{"formula": "Mn2STe", "sg": "P3m1", "case": "on the lattice of Cd2STe", "xc": "PBE", "largest spin moment on one atom [μB]": 4.477}
{"formula": "rhombohedral Li4CaCdSn2", "sg": "R-3m, no. 166", "case": "at the lattice parameters of Li4CaCdGe2", "xc": "PBE", "density of states within about 0.2 eV of the Fermi level [states/eV per atom]": 0.216}
{"formula": "PbZnSe2", "case": "sheet, +3% biaxial strain in its plane", "xc": "PBE0@PBE", "calculated smallest direct gap [eV]": 2.077}
{"formula": "BN", "case": "nanosheet", "xc": "PBEsol", "hole mass (harmonic mean over directions) [m_e]": 0.630}
{"formula": "tetragonal MoCSi", "sg": "I4mm, no. 107", "xc": "PBEsol", "volume [Å³ per atom]": 11.4}
{"formula": "orthorhombic ScBN2", "sg": "Pmmn, no. 59", "xc": "LDA", "density of states within about 0.2 eV of the Fermi level [states/eV per atom]": 0.164}
{"formula": "orthorhombic Ag5AuIn2", "sg": "C222, no. 21", "case": "ε_[010] = +0.8%, uniaxial", "xc": "PBEsol", "volume [Å³ per atom]": 17.8}
{"formula": "monoclinic NbW2Mo", "sg": "P2/m, no. 10", "case": "under biaxial strain of -1% in the (001) plane", "xc": "SevenNet-0 (machine-learned potential)", "energy relative to the unstrained cell [meV/atom]": 2.783, "mean in-plane stress, positive in tension [GPa]": -2.763}
{"formula": "NiAs-type CrSb", "sg": "P63/mmc", "case": "spins alternating (0001) planes", "xc": "SCAN", "remark": "doubtful", "density of states within about 0.4 eV of the Fermi level [states/eV per atom]": 0.285}
{"formula": "trigonal YI3", "sg": "P-31m, no. 162", "case": "at the lattice parameters of BiI3", "xc": "PBE+D3(BJ)", "mean distance to the nearest neighbour [Å]": 3.025, "mean distance from the Y site to its 6 nearest neighbours [Å]": 3.025}
{"formula": "tetragonal MgZnCl4", "sg": "P-4m2, no. 115", "case": "ε_[110] = -2%, uniaxial", "xc": "r2SCAN+D3(BJ)", "calculated smallest direct gap [eV]": 4.835}
{"formula": "tetragonal GeScGaS4", "sg": "I-4m2, no. 119", "xc": "PET-MAD-S 1.6 (machine-learned potential)", "volume [Å³ per atom]": 19.5}
{"formula": "Al5In3P2As2Sb4", "sg": "Cm", "case": "+0.8% biaxial strain in the (010) plane", "xc": "PBEsol", "lattice constant a [Å]": 14.10, "lattice constant b [Å]": 8.370, "lattice constant c [Å]": 10.21, "density [g/cm³]": 4.481, "mean distance to the nearest neighbour [Å]": 2.526, "shortest distance from In to its first shell of neighbours [Å]": 2.560}
{"formula": "orthorhombic Co2Pd", "sg": "Immm, no. 71", "case": "under biaxial strain of +3% in the (001) plane", "xc": "PBE", "density of states within about 0.2 eV of the Fermi level [states/eV per atom]": 1.165, "mean Fermi velocity [10⁵ m/s]": 2.838, "spin polarisation near the Fermi level [%]": -76.15, "largest spin moment on one atom [μB]": 1.827}
{"formula": "hexagonal Ba3SrNb2O9", "sg": "P6_3/mmc, no. 194", "case": "at 2 GPa", "xc": "revPBE", "hole mass (harmonic mean over directions) [m_e]": 2.495}
{"formula": "trigonal CdZnO2", "sg": "P3m1, no. 156", "case": "under biaxial strain of -1% in the (0001) plane", "xc": "PBE", "lattice constant a [Å]": 3.396, "lattice constant c [Å]": 5.730, "density [g/cm³]": 6.087, "mean distance to the nearest neighbour [Å]": 2.039, "shortest distance from Zn to its first shell of neighbours [Å]": 1.963, "longest distance from Zn to its first shell of neighbours [Å]": 2.053}
{"formula": "monoclinic CoAu2Cu", "sg": "C2/m, no. 12", "xc": "PBEsol", "net moment [μB per atom]": 0.43}
{"formula": "hexagonal NbMoSe4", "sg": "P-6m2, no. 187", "xc": "LDA", "remark": "doubtful: it includes the strain energy of another functional's geometry", "energy of formation [eV per atom]": -0.80}
{"formula": "orthorhombic Zr2NTe", "sg": "Pmm2, no. 25", "case": "under biaxial strain of -3% in the (100) plane", "xc": "PBE", "lattice constant a [Å]": 3.321, "lattice constant b [Å]": 3.331, "lattice constant c [Å]": 6.359, "density [g/cm³]": 7.650, "mean distance to the nearest neighbour [Å]": 2.512, "shortest distance from Zr to its first shell of neighbours [Å]": 2.372}
{"formula": "Mo2Co", "sg": "Fm-3m", "case": "at 8 GPa", "xc": "rev-vdW-DF2", "density of states within about 0.2 eV of the Fermi level [states/eV per atom]": 1.248}
{"formula": "Ag", "xc": "revPBE", "remark": "doubtful", "density of states within about 0.2 eV of the Fermi level [states/eV per atom]": 0.266}
{"formula": "orthorhombic SrPbTiSnO6", "sg": "Pmm2, no. 25", "xc": "LDA", "remark": "without LO-TO splitting", "top optical phonon [cm⁻¹]": 799}
{"formula": "rhombohedral Rb2FeNiF6", "sg": "R3m, no. 160", "xc": "PBE+U", "volume [Å³ per atom]": 15.7}
{"formula": "CaIn", "sg": "Pm-3m", "xc": "PET-MAD-S 1.6 (machine-learned potential)", "volume [Å³ per atom]": 28.2}